Calculated properties

With HSE06 hybrid DFT, we obtain for Re12Tl3Rb6Cs3Te29Se (R3) a computed VBM–CBM gap of 1.8 eV. Calculations on ScBO3 (R-3c) (temperature: 300) with Boltzmann equation in PET-MAD, on a structure that the potential relaxed and DFT didn't yield a MLIP-BTE fraction of phonon thermal conductivity arising from intermode tunneling at 300 K of 2.66 %, a four-phonon scattering fraction for heat-carrying phonons at 300 K (BTE, MLIP) of 6.1 %, a Λ_50 at 300 K (phonon BTE, MLIP) of 30.0 nm, a lattice thermal conductivity along the a axis at 300 K from the Boltzmann transport equation with a machine learning interatomic potential of 16.08 W m⁻¹ K⁻¹, a b-axis lattice thermal conductivity at 300 K (machine-learned interatomic potential, phonon BTE) of 16.08 W m⁻¹ K⁻¹ and a phonon thermal conductivity along the c axis at 300 K from the BTE with an ML potential of 17.00 W m⁻¹ K⁻¹. With r2SCAN meta-GGA, we obtain for Ti4Li2O9 (01-13) (P3c1) a surface energy γ of 1.2 J/m2. Calculations on MgLi3B6C6 (P-31m) (spin-orbit: if heavy) with linear response in r²SCAN yield an electron-phonon interaction constant λ of 0.90. With r2SCAN meta-GGA, we obtain for Na5C4S2 (Immm) an E_form of -0.7 eV/atom. With r²SCAN0, we obtain for ReRb3O5 (P2/c) an E_form of -1.8 eV/atom. With r2SCAN meta-GGA, we obtain for MnCoB2 (Pmn21) a shear modulus of elasticity of 161 GPa and an E-modulus of 400 GPa. With strained cells' stresses (r²SCAN+rVV10), we obtain for Sn2Ge3Te5 (R3m) (temperature: 600, bands: hse06, carriers: electrons, doping: 19) a longitudinal elastic modulus (AMSET input) of 70 GPa. With r2SCAN meta-GGA, we obtain for Y2Lu2C3 (I213) a net magnetization of 0.0 μB per atom. With r²SCAN, intrinsic part, bands filled at 300 K, we obtain for HfGeTe (P4/nmm) a r2SCAN spin Hall conductivity with spin polarization parallel to the spin current of 176 ħ/e S/cm and a r2SCAN SHC of -247 ħ/e S/cm. With r2SCAN meta-GGA, we obtain for Sc2PdGa8 (P4/mmm) a net magnetization of 0.0 μB per atom. With anisotropic Eliashberg theory in r²SCAN, we obtain for Ga3Rh (Cmcm) (spin-orbit: if heavy) a r2SCAN superconducting critical temperature from the anisotropic Eliashberg equations with any spin–orbit coupling (SOC) correction applied of 1.7 K.